Calculated properties

Formula, Symmetry, System, Functional, Electron affinity [eV]
CsK2Cl3 (cesium potassium chloride), "Immm, #71", "(010) slab, thickness t = 6.6 Å", GGA-PBEsol, 1.1